Computed values

Compound, Symmetry, System, Method, Remark, Result
orthorhombic Lu2TlF7(100) surface, #65, 10.3-Å-thick slab, r²SCAN+SOC, doubtful: it includes the strain energy of another functional's geometry, surface energy 0.51 J/m2
trigonal RuRhCoAl(11-20) surface, #156, 4.1-Å-thick slab, DFT (LDA), -, density of states within about 0.2 eV of the Fermi level 1.618 states/eV per atom; spin polarisation near the Fermi level -23.85 %; largest spin moment on one atom 1.844 μB
Au2PdSn, I-4m2, "(100) surface, 6.1 Å film", DFT-HSE06, -, theoretical band gap 0.00 eV
tetragonal RhCu4Zn5(101) surface, #123, 5.8-Å-thick slab, PET-MAD-S 1.6 (machine-learned potential), -, surface energy 1.73 J/m2